First-principles data

uncovered (0001) face of ruthenium, surface Ru atom (bonded to 9 Ru, and to W of the adsorbate; level with the adsorbate-free surface's top heavy atom) beside reacted W(NtBu)2(NMe2)2 (split into C10H24N3W (on Ru) and C2H6N (on Ru)), adsorbed at an areal density of 0.63/nm² / r2SCAN+rVV10 (remark: other products may be lower) / shortest Ru–Ru bond length: 2.58 Å / longest Ru–Ru bond length: 2.81 Å / length of the Ru-W bond to the adsorbed species: 2.53 Å